crystal, system, functional, remark, migration barrier of the pair of substitutional F and a vacancy on Cu sites (along [-101]) [eV], migration barrier of the pair of substitutional F and a vacancy on Cu sites (along [1-21]) [eV], migration barrier of the interstitial F (along [-101]) [eV], migration barrier of the interstitial F (along [1-21]) [eV]
F diffusion along the Cu(111)/β-Si3N4(0001) coincidence interface, "surface cell ratio 9:1, misorientation 0°, ε1 = -0.3% and ε2 = -0.3% in Si3N4", r2SCAN meta-GGA, this method missed its lab check; an idealized interface, 2.40, 2.40, 2.24, 2.24